Simulation summary

At the DFT-r2SCAN level, B trapped at a vacancy of Rh in RhAl (Pm-3m) (B next to 8 Al and 6 Rh) shows a vibrational energy ħω of B in the fixed host (lowest of three modes) of 26 meV, a vibrational energy ħω of B in the fixed host (middle of three modes) of 26 meV and a vibrational energy ħω of B in the fixed host (highest of three modes) of 26 meV.
At the DFT-r2SCAN level, B trapped at a vacancy of Ni in Ni3Al (Pm-3m) (B next to 5 Ni) (remark: run without spin, though r2SCAN would give the crystal moments) shows a vibrational energy ħω of B in the fixed host (lowest of three modes) of 40 meV, a vibrational energy ħω of B in the fixed host (middle of three modes) of 85 meV and a vibrational energy ħω of B in the fixed host (highest of three modes) of 85 meV.
According to DFT-r2SCAN, B at a vacancy trap on the Al sublattice of Ti2AlC (#194) (boron with 4 Al and 4 Ti in its coordination shell) has a vibrational energy ħω of B in the fixed host (lowest of three modes) of 25 meV, a vibrational energy ħω of B in the fixed host (middle of three modes) of 25 meV and a vibrational energy ħω of B in the fixed host (highest of three modes) of 30 meV.
According to DFT-r2SCAN, boron hopping between interstitial positions in titanium disilicide (#70) (with a the shortest axis and c the longest, at the highest saddle for diffusion within the (001) plane, B next to 3 Si and 1 Ti, host Si displaced off the lattice sites) has a vibrational energy ħω of B in the fixed host (lower of two modes across the path) of 48 meV and a vibrational energy ħω of B in the fixed host (higher of two modes across the path) of 92 meV.